Simulation summary

| Crystal | Space group | Theory | Result |
|---|---|---|---|
| monoclinic intermetallic Ni3Ir | #12 | DFT-r2SCAN | interband ε_2 at 3 eV 14; interband ε_2 at 5 eV 5.0 |
| cubic CrMnCoSi (chromium manganese cobalt silicide) | #216 | DFT-r2SCAN | interband ε_2 at 3 eV 19; interband ε_2 at 5 eV 9.5 |
| monoclinic Sc4NIBr4 | #12 | r2SCAN+rVV10 | interband ε_2 at 3 eV 2.5; interband ε_2 at 5 eV 2.7 |
| orthorhombic Ca7Ge3N2 | #65 | DFT-r2SCAN | interband ε_2 at 3 eV 9.7; interband ε_2 at 5 eV 5.7 |
| Cu2FeAl | P4/mmm | DFT-r2SCAN | interband ε_2 at 3 eV 9.8; interband ε_2 at 5 eV 8.3 |
| orthorhombic intermetallic Sr2NiSn3 | #69 | DFT-r2SCAN | interband ε_2 at 3 eV 10; interband ε_2 at 5 eV 5.9 |
| orthorhombic intermetallic La5Rh2Pd2 | #64 | DFT-r2SCAN | interband ε_2 at 0.5 eV 83; interband ε_2 at 0.75 eV 63; interband ε_2 at 1 eV 45; interband ε_2 at 1.25 eV 35; interband ε_2 at 1.5 eV 28; interband ε_2 at 2 eV 18 |
| tetragonal Zr2Rh4Pt2B (zirconium rhodium platinum boride) | #139 | DFT-r2SCAN | interband ε_2 at 0.5 eV 30; interband ε_2 at 0.75 eV 22; interband ε_2 at 1 eV 17; interband ε_2 at 1.25 eV 24; interband ε_2 at 1.5 eV 35; interband ε_2 at 2 eV 23 |